First-principles data

compound  symmetry  system  theory  remark  result
(1 0 0) Ag1 S2 Sb1 surface  P4mm, #99  5.5 Å film  MACE-MPA-0 (machine-learned potential)  -  E_surf 0.08 J/m2
Br6 Li2 Pd1  P-31m, #162  -  rVV10  -  calculated energy band gap 0.89 eV
Al3 As2 Ga5 Sb6  Pm, #6  neutral Sb vacancy (V_{Sb}) (site 4 of 6), 32-atom cell, from the pure elements  DFT (LDA)  doubtful: it includes the strain energy of another functional's geometry  defect formation enthalpy ΔHf 3.08 eV
Co2 Mn1 Ni4 Pd1  Pmmm, #47  -  DFT-PBEsol  -  atomic volume 11.2 Å3/atom
Ca1 Ga1 Li1 N2  P2₁/c, #14  Li-site Co (Co_{Li}), 12.5% Co  PBEsol+DMFT  -  largest local d moment surviving at long times in the paramagnet 1.868 μB; maximum short-time (τ = 0) d-shell moment 1.947 μB
C1 Si5  Cmc2₁, #36  neutral interstitial F atom (Fᵢ), 60-atom cell, C-rich  DFT-PBEsol  -  defect formation enthalpy ΔHf -3.31 eV
La1 P1 Se1  Pnma, #62  neutral La vacancy (V_{La}), 24-atom cell, from the pure elements  DFT-PBEsol  -  defect formation enthalpy ΔHf 6.94 eV
Bi1 Sb1 Te3  P2₁/m, #11  two-dimensional crystal, 1 layer  r2SCAN+D4  -  calculated direct band gap 1.209 eV
Li2 Nb1 O6 Ta1  R3, #146  Ta-site Zr (Zr_{Ta}), 1 in 4  DFT-HSE06  -  calculated max. energy gap near EF 4.627 eV; calculated highest occupied to lowest unoccupied eigenvalue gap 0.000 eV; total magnetic moment per cell 1 μB; largest local spin magnetic moment μ_spin 0.126 μB
Pd1 Rh3 Y4  P4/mmm, #123  neutral Pd-on-Rh antisite defect (Pd_{Rh}) (site 2 of 3), 32-atom cell  r2SCAN+SOC  -  electronic density of states near the Fermi level (within about 0.4 eV) 0.503 states/eV per atom
(0 1 0) Cr4 N1 surface  Fdd2, #43  6.9 Å film  EV93  -  electron work function 3.24 eV
As2 Hf1 Ti2 Zr1  I4mm, #107  neutral Hf vacancy (V_{Hf}), 30-atom cell  SOGGA11  -  electronic density of states near the Fermi level (within about 0.4 eV) 0.705 states/eV per atom
Al8 Ir3 Rh3  Pm, #6  -  BEEF-vdW  -  electronic density of states near the Fermi level (within about 0.4 eV) 0.420 states/eV per atom; Ir₃Al₄–Rh₃Al₄ mixing energy (R-3m endmembers as reference) 13.22 meV per atom
(1 1 0) S1 Sb2 W1 surface  C2/m, #12  15.6 Å film  DFT-r2SCAN  -  mean nearest-neighbor separation 2.570 Å; separation of the film's two opposite outermost atomic planes 15.22 Å; minimum interatomic distance 2.241 Å
(1 0 0) Ba1 P2 Rh1 Ru1 surface  I-4m2, #119  4.0 Å film  DFT-PBEsol  -  E_surf 1.46 J/m2
La2 Lu3 O9 Y1  P3m1, #156  -  DFT-PBEsol  -  enthalpy of formation -3.49 eV atom⁻¹
Hf2 S4 Se2 Zr1  -  neutral Se vacancy (V_{Se}) (next to 1 Hf and 2 Zr) in a sheet, 27-atom cell  DFT-r2SCAN  doubtful: the moment doesn't fit the electron count, so bands are partly filled on this k-mesh  total magnetic moment per cell 1.508 μB; largest local spin magnetic moment μ_spin 0.334 μB
(10-10) Al3 Ti1 Zr2 surface  P6₃/mmc, #194  4.7 Å film  DFT-PBEsol  -  electron work function 3.92 eV
C1 Nb1 Ti1  R3m, #160  neutral interstitial Ti (Tiᵢ), 24-atom cell  mBEEF  -  electronic density of states near the Fermi level (within about 0.4 eV) 0.591 states/eV per atom
Cr3 N2  -  (0001) slab, about 7 Å thick  TM  -  calculated energy band gap 0.00 eV
(11-20) Bi1 P1 Ti2 surface  P6₃/mmc, #194  7.3 Å film  r2SCAN+SOC  -  electronic density of states near the Fermi level (within about 0.2 eV) 0.680 states/eV per atom
Cu3 Na2 P2 Rb1  R-3m, #166  neutral P vacancy (V_{P}), 32-atom cell, from the pure elements  DFT-PBEsol  -  defect formation enthalpy ΔHf 2.94 eV
Ir3 V1 Y2  R-3m, #166  -  DFT-PBEsol  -  electronic density of states near the Fermi level (within about 0.4 eV) 0.604 states/eV per atom
Zr2Sn  P4/nmm  -  DFT-HSE06  -  calculated energy band gap 0.00 eV